At the ωB97X-D3(BJ) level, the entrance-channel complex of the gas-phase BBr3 + CH3CH(CH3)OH → BBr2OCH(CH3)2 + HBr protolysis (total electron spin 0) shows a molar entropy at 298 K and 1 bar referenced to the isolated reactants of -173.6 J/(mol K) and a net Hirshfeld charge on the first reactant moiety of -0.39 e.
According to r2SCAN+rVV10 on rescaled r2SCAN geometries, helium trapped by the carbon vacancy in titanium carbide (TiC) [#225] (remark: not checked against measurements) has a log₁₀ cv for 50% He trapping at 100 °C (cv in vacancies per host atom) of -41.2, a log₁₀ cv for 50% He trapping at 400 °C (cv in vacancies per host atom) of -22.5 and a log₁₀ cv for 50% He trapping at 800 °C (cv in vacancies per host atom) of -13.8.
According to DFT (r2SCAN), an O atom (bonded to 3 Ga; 2.51 Å from the defect) at an O vacancy with one H 2.8 Å away (charge -1; as H on metal; the missing O was bonded to 2 Ga and 1 Zn; the metals nearest to the vacant site are Ga at 1.5 Å, Ga at 1.5 Å, Zn at 2.6 Å, Ga at 3.5 Å and Zn at 3.5 Å) in amorphous Ga-Zn oxide (Ga:Zn = 2:1) (remark: not checked against measurements; a learned potential made the glass; metals trap two of the electrons; without the cell's charged background, about 0.2 eV higher per unit of positive charge; with the core hole its sign may differ) has an initial-state O 1s core-level binding energy shift relative to the O average in the defect-free film of -0.15 eV and a ΔEB(O 1s, initial state) with respect to the same site in the defect-free cell of -0.72 eV.
According to hybrid DFT (HSE06), Sr on the Al site in w-aluminum nitride (charge 0, spin 1/2, about Cs symmetry, nucleus: N with 3 Al at 1.90 to 1.93 Å and 1 Sr at 2.28 Å, with the most spin) has an isotropic hyperfine parameter A_iso of ¹⁴N of 25.4 MHz, a ¹⁴N anisotropic hyperfine constant b (A∥ = a + 2b) of 36.2 MHz, a CQ(¹⁴N) of 4.89 MHz, a quadrupole asymmetry parameter of 0.03, a local spin population from Voronoi analysis of 0.754 electrons and a site-projected net spin of s character (PAW sphere) of 0.019 electrons.
At the level of a mean-field microkinetic model on r2SCAN+rVV10//rev-vdW-DF2 (worse than guessing on published processes), thermal ALD of Ni2Al3 on Al-terminated Ni2Al3(10-11) from Ni(Me-amd)2, then AlH3(N(CH3)3) (doses: 10 Pa for 2 s then 100 Pa for 10 s, with 5 s purges, Me-amd: N,N'-dimethylacetamidinate) (remark: this model missed its lab check; growth from the precursor alone may be false; the precursor already loosens a ligand as it lands; the model has no sink for the precursor's carbon, so any that stays limits growth; saturation is unsure, as dense layers rebuild the surface; the cycles deposit an excess of the co-reactant's metal, off the film's composition, with solid C favoured; the amount may depend on the film's assumed reach; the co-reactant alone keeps depositing its own metal) shows a net areal density of Al atoms added per cycle at 200 °C of 24000 atoms/nm² and a net areal density of Ni atoms added per cycle at 200 °C of 18 atoms/nm².
According to DFT (r2SCAN), (Mg, Nb) co-doped monoclinic HfO2 (P21/c) with 6.25% Mg and 12.5% Nb on the cation sites (stress-free, Hf26Nb4Mg2O64 SQS supercell, one configuration) (remark: not checked against measurements) has a shortest edge length of the pseudo-cubic unit cell of 5.087 Å, an intermediate edge length of the pseudocubic cell of 5.160 Å and a long-axis lattice parameter of the pseudocubic cell of 5.275 Å.
According to DFT (LDA), polar Pca2₁ ZrO2 with cation-site Al and anion-site Cl fractions of 3.12% and 1.56% respectively (σ = 0, Zr31AlO63Cl SQS (one configuration), homogeneous P reversal through P4_2/nmc) (remark: the same calculation in r2SCAN+rVV10 missed its lab check; real films switch at far lower fields) has an intrinsic coercive field from max. dE/dP along the path, forward switching of 9.8 MV/cm and an Ec (intrinsic, max. path slope, backward) of 7.7 MV/cm.
At the PBEsol ΔSCF on HSE06 geometries level, an Al atom (bonded to 4 O at 1.82 to 2.09 Å and 1 Zn at 2.77 Å; 1.9 Å from the defect's centre; 0.1 Å into the amorphous InGaZn4O7 from the interface) at an O vacancy (charge 0; 0.1 Å into the amorphous Al2O3 from the interface) in a stack of a-Al2O3-coated a-InGaZn4O7 (remark: atoms' shifts narrowly missed their lab check; one small model of the interface; includes a wider rearrangement of the stack; the frozen core made Al's shifts 12% off in test molecules) shows a ΔBE (Al 2p, same atom, with defect minus without) of -0.34 eV, a contribution of initial-state effects to the aluminum 2p XPS shift compared with the same atom without the defect of 0.28 eV and a final-state (screening) contribution to the Al 2p binding energy shift relative to the same atom in the defect-free structure of -0.62 eV.
According to PBEsol on HSE06 geometries, Ti on the Ga site neighboring Si on the Ga site in β-gallium oxide (charge +1, spin 1/2, on the Ga site with 4 O at a mean 1.84 Å and the Ga site with 6 O at a mean 2.00 Å, about Cs symmetry, nucleus: Ga with 6 O at 1.93 to 2.08 Å, 3.07 Å from the atom with the most spin, mean of 2 alike) (remark: the isotropic part lacks core polarization) has a ⁶⁹Ga isotropic hyperfine coupling of 303 MHz and an anisotropic part (A∥ − a_iso)/2 of the ⁶⁹Ga hyperfine interaction of 1.12 MHz.
According to rev-vdW-DF2, the band of the S-H stretch of SH bonded to Hf and Zn (2 modes per cell) at the reacting site after the step S-H* + HfCl4 → S-HfCl3* + HCl on ZnS(110) (B3 structure) with a partially dissociated H2S layer (1:1 with surface Zn, one-third present as SH + H) (computational cell 1.2 nm² in area) (remark: the product may have lower forms) has a harmonic freq. (intensity-weighted avg.) of 2569 1/cm.
At the DFT (LDA) level, La-doped ferroelectric HfO2 (Pca21, 12.5% cation substitution, 3.12% of O sites vacant for charge compensation) with dopants filling adjacent (001) cation planes one after another (Hf28La4O62 cell at zero stress, coherent polarization reversal via the tetragonal structure) (remark: not checked against measurements; the polar phase is strongly distorted; the tetragonal structure is no minimum here, so the path may pass by others) shows a ferroelectric switching barrier of 111.7 meV per formula unit, a relative energy of the reversed state (initial state = 0, dopants not redistributed) of 96.8 meV per formula unit and a switched charge density along c divided by two (Ps) of 41.2 μC cm⁻².
At the transition-state theory on RPBE with r2SCAN+rVV10's prefactor level, a Pd adatom on Ag(100) (remark: the same calculation in r2SCAN+rVV10 missed its lab check on barriers; the prefactor is assumed, and may be tenfold off) shows a site-exchange rate per path with a top-layer atom, 25 °C of 16000 s⁻¹, a site-exchange rate per path with a top-layer atom, 100 °C of 750000 s⁻¹, a site-exchange rate per path with a top-layer atom, 250 °C of 5.9e+07 s⁻¹ and a site-exchange rate per path with a top-layer atom, 400 °C of 6.6e+08 s⁻¹.